Simulation summary

compound; symmetry; system; theory; remark; result; lab value
antifluorite Rh2P; -; -; RPBE; -; lattice parameter along the a axis 5.576 angstrom; a = 5.51 Å (fluorite type)
gaseous NHCl2⁻; -; doublet, in loosely held pieces, anion of: dichloroamine; ωB97X-D3(BJ); -; "least positive Hirshfeld spin population of any chlorine atom 0.00; highest Cl Hirshfeld spin population 0.18"; -
C2H2(ads) → 2 CH(ads) on NiAl(110) with Al/Ni termination; -; -; r2SCAN+rVV10//rev-vdW-DF2; not checked against measurements; ΔE of reaction with adsorbates at infinite separation 0.52 eV; -
diamond cubic Si; Fd-3m; Al on Si's site next to interstitial Fe, charge +1, spin 2, about Cs symmetry, nucleus: Si with 4 Si at 2.34 to 2.41 Å and 1 Fe at 2.47 Å, 2.47 Å from the atom with the most spin, mean of 2 alike; HSE; the isotropic part lacks core polarization; "smallest-magnitude principal value of the ²⁹Si hyperfine tensor 1.33 MHz; median-magnitude eigenvalue of A(²⁹Si) 3.07 MHz; silicon-29 hyperfine interaction along the principal axis of strongest coupling 5.20 MHz"; -
monoclinic HfO2; P21/c; W on Hf's site next to a vacancy of Hf, charge -2; r²SCAN; such values missed their lab check; "O 1s XPS binding energy shift from the pristine host (initial-state approximation, one atom 1.2 Å away from the defect center) 0.47 eV; O 1s XPS binding energy shift from the pristine host (initial-state approximation, one atom 1.4 Å away from the defect center) 0.91 eV; O 1s XPS binding energy shift from the pristine host (initial-state approximation, one atom 2.4 Å away from the defect center) 0.80 eV; O 1s XPS binding energy shift from the pristine host (initial-state approximation, one atom 2.6 Å away from the defect center) -1.32 eV; O 1s XPS binding energy shift from the pristine host (initial-state approximation, one atom 2.7 Å away from the defect center) -0.19 eV; O 1s XPS binding energy shift from the pristine host (initial-state approximation, one atom 2.8 Å away from the defect center) -0.94 eV"; -
bare RuAl(110); -; "O atom (in CO; bonded to C) of reacted COS (split into CO (on Ru) and S (on Al and Ru)), coverage 1.00 per nm²"; r2SCAN+rVV10; other products may be lower; "O–C bond length 1.15 angstrom; vertical distance above the highest heavy atom of the adsorbate-free surface 3.1 angstrom"; -
SiCl3CH3 adsorbed on Si-terminated ZrSi2(021) (axes c < a < b); -; -; RPBE//rev-vdW-DF2; the same calculation in rev-vdW-DF2 missed its lab check; "chemisorption or physisorption energy (negative if bound) 0.20 eV; formation energy referenced to gas-phase CH4, SiH4, HCl and H2 -1.76 eV"; -
amorphous 1:3:2 indium-gallium-zinc oxide; -; Zn atom (bonded to 4 O at 1.92 to 2.06 Å) (the lower in coupling of 2 such), defect-free, quenched sample 3; r2SCAN with semicore states; "such values missed their lab check; a learned potential made the glass"; ⁶⁷Zn quadrupole coupling constant (C_Q) 11.2 MHz; -